Computed values

We ran rVV10 on monoclinic Zr2SnMoTe8 (space group P2/m, #10) (remark: not the ground state; doubtful: the cell and its end members may not have kept one structure) and found that its mixing enthalpy with respect to P21/m ZrMoTe4 and P21/m ZrSnTe4 is 32.28 meV/atom.